First-principles data

According to HSEsol, the (10-10) surface of KSnAs (P63mc) (3.6 Å film) has a CBM depth below vacuum of 3.52 eV.
At the DFT (PBEsol) level, the (110) surface plane of CsCl-type FeAl (4.0 Å slab) shows a work function Φ of 4.47 eV.
At the r2SCAN meta-GGA level, Pt6NiCoSi8 (#8) shows a density of states within about 0.4 eV of the Fermi energy of 0.244 states/eV per atom and a ΔE_mix vs. Pm NiPt3Si4 and Pm CoPt3Si4 of -1.371 meV atom⁻¹.
According to Stillinger-Weber (force field), Zn6Se2STe3 (#157) has a mean atomic volume of 25.2 Å3/atom.